We ran PBEsol on ZrFe3Co2 (space group Imm2, #44) (remark: doubtful: the cell and its end members may not have kept one structure) and found that its energy of mixing from ZrCo5 and ZrFe5 in the F-43m structure is -19.81 meV/atom.